DFT results

Q: What does r2SCAN+D3(BJ) give for a nanosheet of monoclinic HfSSe (space group P21/m) (2 layers) (remark: doubtful)?
A: The effective mass of electrons is 0.42 m_0.

Q: What does PBEsol give for a neutral Al_As center (next to 1 Al and 3 In) in orthorhombic ordered In0.5Al0.5As (space group Ima2) (32-atom cell, from the pure elements) (remark: doubtful: it includes the strain energy of another functional's geometry)?
A: The formation enthalpy is 2.48 eV.

Q: What does SevenNet-0 (machine-learned potential) give for CdInGaO4 (space group Imma)?
A: The formation energy per atom is -1.56 eV atom⁻¹.

Task: estimate the PET-OMAD-S (machine-learned potential) result for the (10-10) facet of hexagonal tungsten mononitride (space group P63mc) (5.1 Å film).
Answer: specific surface energy 1.26 J/m^2

Task: estimate the PBEsol result for tetragonal CN2Nb2V (space group I4/mmm) (remark: without LO-TO splitting).
Answer: top zone-centre optical mode 774 1/cm

Q: What does PBE give for monoclinic CN5Zr6 (space group C2/m)?
A: The atomic volume is 12.3 Å³/atom.

Task: estimate the SevenNet-l3i5 (machine-learned potential) result for tetragonal ordered Hf0.5Zr0.5O2 (space group P-4m2).
Answer: atomic volume 11.5 Å³/atom

Task: estimate the r2SCAN result for a neutral vanadium antisite on the niobium site in orthorhombic N2NbV (space group Pmm2) (32-atom cell).
Answer: average DOS within approximately ±0.4 eV of the Fermi level 0.155 states/eV per atom

Task: estimate the PBEsol result for a B_C center (site 2 of 2) in tetragonal C3GeSi4 (space group P-4m2) (1 in 12) (remark: doubtful).
Answer: average DOS within approximately ±0.4 eV of the Fermi level 0.143 states/eV per atom

Task: estimate the MACE-MPA-0 (machine-learned potential) result for Li2TaNbO6 (space group Amm2).
Answer: K0 64 GPa

Q: What does HSE06 give for a nanosheet of hafnium(IV) selenide?
A: The ionization potential (IP) is 5.95 eV.

Q: What does Stillinger-Weber (force field) give for Cd3STe2 (space group P31m)?
A: The atomic volume is 30.7 Å³/atom.

Q: What does PBE give for an As_S center (next to 1 Sn and 2 Ti) in a sheet of S4SnTi (under -3% of biaxial strain in its plane, 1 in 24) (remark: doubtful)?
A: The work function φ is 5.42 eV.

Task: estimate the PET-OMat-S (machine-learned potential) result for tetragonal ordered Sr2Zr0.5Ti0.5MnO6 (space group I4/mmm) (remark: not the ground state).
Answer: atomic volume 12.6 Å³/atom

Q: What does PBEsol give for the (100) surface of MgZn (space group Pmmn) (7.8 Å film)?
A: The work function φ is 2.85 eV.

Q: What does PET-OMAD-S (machine-learned potential) give for trigonal CsI2In (space group P-3m1)?
A: The atomic volume is 46.7 Å³/atom.

Q: What does r2SCAN give for the (110) facet of tetragonal ordered PbTe0.5S0.5 (space group P4/mmm) (6.3 Å film)?
A: The EA is 3.33 eV.

Task: estimate the PBE result for B2 nickel monoaluminide.
Answer: average DOS within approximately ±0.4 eV of the Fermi level 0.416 states/eV per atom

Task: estimate the r2SCAN result for monoclinic ordered Mg0.5Cd0.25Zn0.25O (space group Cm).
Answer: computed bandgap 1.63 eV

Q: What does r2SCAN+D3(BJ) give for a nanosheet of 2H-SSeW (space group P63mc) (3 layers)?
A: The energy of cleavage is 0.54 J/m^2.

Task: estimate the PET-OMat-S (machine-learned potential) result for monoclinic ordered Sc0.8Al0.2N (space group C2/m).
Answer: formation energy per atom -1.77 eV atom⁻¹

Task: estimate the PBEsol result for cubic aluminium trichloride (space group Pm-3m) (remark: doubtful).
Answer: directionally averaged hole effective mass (harmonic mean) 1.029 m_0

Q: What does MS2 give for a neutral Ni_Si center in cubic CoNi3Si8 (space group Pm-3m) (24-atom cell)?
A: The average DOS within approximately ±0.4 eV of the Fermi level is 0.306 states/eV per atom.

Task: estimate the MS2 result for the (0001) surface of beta-Si3N4 (space group P63/m) (7.3 Å film).
Answer: ionization potential (IP) 5.88 eV

Task: estimate the PBE result for In2Ga2SbP3 (space group Cmm2).
Answer: formation energy per atom -0.21 eV atom⁻¹

Q: What does PBE give for the (001) facet of monoclinic Al2O7Si2 (space group C2/c) (8.8 Å film)?
A: The ionization potential (IP) is 6.61 eV.

Q: What does PET-OMAD-S (machine-learned potential) give for a Ge_Ga center in tetragonal GaHf2Sb3 (space group P-4m2) (1 in 4)?
A: The energy of substitution is -0.05 eV.

Q: What does PBE give for a Cl_Se center in a sheet of ordered GaSe0.5S0.5 (1 in 8) (remark: doubtful: the k-mesh, or the interpolation on it, may be too coarse)?
A: The work function φ is 3.93 eV.

Task: estimate the PBE+D3(BJ) result for trigonal ordered NbS1.5Se0.5 (space group P3m1) (remark: doubtful).
Answer: average DOS within approximately ±0.4 eV of the Fermi level 0.687 states/eV per atom

Task: estimate the EAM (force field) result for TaW3 (space group R-3m).
Answer: K0 280 GPa

Task: estimate the PET-OMAD-S (machine-learned potential) result for the (001) surface of rock-salt HfC (space group Fm-3m) (4.6 Å film).
Answer: specific surface energy 1.92 J/m^2
When HfC (phase not stated) is measured, the mean surface energy is 2.13 J/m² (1723 K, multiphase equilibrium).

Q: What does rev-vdW-DF2 give for the (001) facet of orthorhombic CoSiTi (space group Pnma) (6.9 Å film)?
A: The work function φ is 3.81 eV.